First-principles data

CuScOTe (P4/nmm, No. 129); r2SCAN; average Cu Bader charge: 0.23 e; average Sc Bader charge: 1.99 e; average O Bader charge: -1.37 e; average Te Bader charge: -0.84 e